monoclinic HfO2 (space group P21/c), native oxygen interstitial neighboring a niobium atom occupying a hafnium lattice site (O_{i}–Nb_{Hf}), charge -2, spin 1/2, about C1 symmetry, nucleus: Hf with 7 O at 2.03 to 2.33 Å, 3.41 Å from the atom with the most spin by HSE06 (remark: hardly checked against measurements for such a metal; the isotropic part lacks core polarization) -> ¹⁷⁷Hf Fermi contact hyperfine interaction 9.81 MHz, dipolar ¹⁷⁷Hf hyperfine coupling constant T (A∥ = a_iso + 2T) 0.38 MHz